[LDA] HfO2 with the monoclinic P21/c structure, Yb acceptors on 6.25% of the cation sublattice, O-site vacancies (1.56%) providing charge compensation, fully relaxed, single Hf30Yb2O63 SQS (remark: not checked against measurements): shortest edge length of the pseudo-cubic unit cell = 5.067 Å, intermediate pseudocubic lattice parameter = 5.151 Å, length of the longest pseudocubic cell edge = 5.228 Å
[r2SCAN+rVV10] tetragonal (P42/nmc) Hf0.5Zr0.5O2, clamped to the polar phase's (111) plane at -2% biaxial strain, in its own lowest orientation, one quasi-random Hf16Zr16O64 cell (remark: not checked against measurements; the tetragonal cell is distorted, and is tetragonal only on average): shortest edge length of the pseudo-cubic unit cell = 5.112 Å, intermediate pseudocubic lattice parameter = 5.115 Å, length of the longest pseudocubic cell edge = 5.263 Å
[r2SCAN] tetragonal (P42/nmc) HfO2 with Si on 6.25% of the cation sites, clamped to the polar phase's (001) plane at 0% biaxial strain, in its own lowest orientation, one quasi-random Hf30Si2O64 cell (remark: not checked against measurements; the tetragonal cell is distorted, and is tetragonal only on average): shortest edge length of the pseudo-cubic unit cell = 4.997 Å, intermediate pseudocubic lattice parameter = 5.048 Å, length of the longest pseudocubic cell edge = 5.298 Å
[LDA] vacancy-compensated Al-doped ZrO2 in the antipolar Pbca structure, 12.5% Al on cation sites, 3.12% V_O on O sites, fully relaxed, single Zr28Al4O62 SQS (remark: not checked against measurements): shortest edge length of the pseudo-cubic unit cell = 4.970 Å, intermediate pseudocubic lattice parameter = 5.012 Å, length of the longest pseudocubic cell edge = 5.128 Å